Simulation summary

Compound  Case  Functional  Remark  log10 of the reactive sticking probability at 300 °C, assuming no blocking by the layer
Ru(acac)2(CO)2* → Ru(acac)(CO)2* + acac* (acac = acetylacetonate) on Ru(0001) with a preadsorbed O layer of 7.5 per nm²  1.59 nm² cell, acac: acetylacetonate  harmonic transition-state theory on r2SCAN+rVV10//rev-vdW-DF2  the same calculation in rev-vdW-DF2 missed its lab check on clean surfaces' barriers; any barrier to entering the layer is left out; only an estimate, as no saddle converged; may be too fast, as any rise to the separated fragments isn't counted  0.0